MgFe4(PO4)4 (No. 2) was studied in r2SCAN+U, where its mean Bader basin volume V_Bader of Mg equals 5.0 Å³, its mean Bader basin volume V_Bader of Fe equals 9.0 Å³, its mean Bader basin volume V_Bader of P equals 2.8 Å³ and its mean Bader basin volume V_Bader of O equals 14.5 Å³.